DFT results

At the PET-OMat-S (machine-learned potential) level, TiNbGe2 in Pmmm shows a formation enthalpy of -0.34 eV per atom.
At the MACE-MPA-0 (machine-learned potential) level, Cd6S5Se in P-3m1 shows a formation enthalpy of -0.50 eV per atom.
At the GGA-PBEsol level, rhombohedral dibismuth tritelluride in R-3m shows a formation enthalpy of 0.00 eV per atom. Experiment gives it a formation enthalpy of -77.4 kJ/mol (298 K).
At the rev-vdW-DF2 level, Ta2Si4C3Ge3 in P3m1 shows a formation enthalpy of 0.31 eV per atom.
At the WC level, YAl3N4 in Pm (remark: doubtful: it includes the strain energy of another functional's geometry) shows a formation enthalpy of -1.36 eV per atom.
According to r2SCAN+rVV10, NbSnS4 in P-6m2 has a formation enthalpy of -0.73 eV per atom.
At the GGA-PBE level, MoZrTi2Ge4 in C2/m shows a formation enthalpy of -0.32 eV per atom.
At the GGA-PBEsol level, Ga2AlYN4 in I-4 shows a formation enthalpy of -0.97 eV per atom.
According to WC, ZrGe2SiO8 in Cmmm (remark: doubtful: it includes the strain energy of another functional's geometry) has a formation enthalpy of -2.32 eV per atom.
At the r²SCAN level, PbCdSeTe in R3m (remark: doubtful: it includes the strain energy of another functional's geometry) shows a formation enthalpy of -0.54 eV per atom.
At the SevenNet-l3i5+D3(BJ) (machine-learned potential) level, 1T-stannic selenide in P-3m1 shows a formation enthalpy of -0.37 eV per atom. In the lab, SnSe2 (P-3m1) shows a formation enthalpy of -125 kJ/mol (298 K).
According to r²SCAN, ordered Cd0.5Hg0.5S in P-4m2 has a formation enthalpy of -0.52 eV per atom.